Calculated properties

compound & symmetry & case & theory & density of states N(E) averaged over approximately E_F ± 0.2 eV [states/eV per atom] & energy difference ΔE with respect to the unstrained lattice [meV per atom] & uniaxial stress σ (positive in tension) [GPa] \\
\hline
NiMoP2 & P63/mmc, no. 194 & +2.4% axial strain in the [0001] direction & PBE & 0.310 & 5.855 & 5.485 \\